r2SCAN predicts that Nb7C6 (C2/m) has a crystal density of 7.64 g/cm^3, an energy relative to competing phases of 4 meV/atom, a cohesive energy Ec of 7.67 eV atom⁻¹ and a density of states at the Fermi energy of 0.35 per eV per atom.

In the lab, Tl (P63/mmc) shows a density of 11.85 g/cm³ (α, hexagonal, 293 K) and a cohesive energy of 182.21 kJ/mol (sublimation enthalpy to atoms at 298 K). r2SCAN gives hexagonal close-packed Tl a crystal density of 11.28 g/cm^3, a cohesive energy Ec of 2.08 eV atom⁻¹ and a density of states at the Fermi energy of 0.405 per eV per atom.

r2SCAN+U gives ordered Na0.5Li0.5CuSi2O6 (C2/m) a crystal density of 3.38 g/cm^3 and an energy relative to competing phases of 60 meV/atom.

r2SCAN predicts that ordered Ca3Zr3.5Ti0.5B7O21 (R-3) has a crystal density of 3.71 g/cm^3, an energy relative to competing phases of 34 meV/atom and a cohesive energy Ec of 6.88 eV atom⁻¹.